First-principles data

formula  symmetry  method  result
Heusler Co$_{2}$ZnGe  -  r²SCAN  density 9.22 g/cm³; cohesive energy 3.73 eV/atom; states at Fermi level 0.34 per eV per atom
beta-Li$_{3}$VO$_{4}$  -  r²SCAN  density 2.68 g/cm³; energy above competing phases -155 meV/atom; cohesive energy 5.14 eV/atom
Ir$_{4}$SnB$_{4}$  P4$_{2}$/n, #86  r²SCAN  density 13.36 g/cm³; energy above competing phases 120 meV/atom; cohesive energy 6.41 eV/atom; states at Fermi level 0.27 per eV per atom
PbSb2O6  P-31m  r²SCAN  density 6.85 g/cm³; energy above competing phases -82 meV/atom; cohesive energy 4.32 eV/atom